Simulation summary

## the aqueous cleavage of the Si-O bond of SiF2-O in the ring SiF2O(SiH2O)3 (a cluster model of SiO2) by HF with H3O⁺, 3 further explicit waters, etchant at 1 mol/L, its parts already together, associative path
r2SCAN-D4/SMD//B3LYP-D4 results
remark: this method missed its lab check; the change with temperature is unreliable
log10 of the Eyring rate per bond in s⁻¹ (80 °C, 1 mol/L of preassociated etchant): 3.4